Formula; Symmetry; Case; Theory; Remark; Lattice thermal conductivity κL (300 K, 1e17 defects/cm³) [W/(m K)]; κL at 300 K with 1 × 10¹⁸ defects/cm³ [W/(m K)]; Lattice heat conductivity for 1 × 10¹⁹ defects per cubic centimeter at 300 K [W/(m K)]; Phonon thermal conductivity at 300 K and a defect density of 1 × 10²⁰ cm⁻³ [W/(m K)]
4H-SiC; P63mc; Zn on C's site, 4H polytype, hexagonal (h) C site, charge -1, 1 unpaired electron, no free-carrier scattering, averaged over directions; PBEsol (partly with r2SCAN force constants) + T-matrix and Boltzmann transport; "the same calculation in r2SCAN missed its lab check on dopants that give free carriers; the defect's scattering is probably a little low; leaves out scattering by the defect's spin or reorientation; rough, as its electronic state depends on the k-points; sensitive to a small gap between the defect's levels"; 418; 374; 252; 108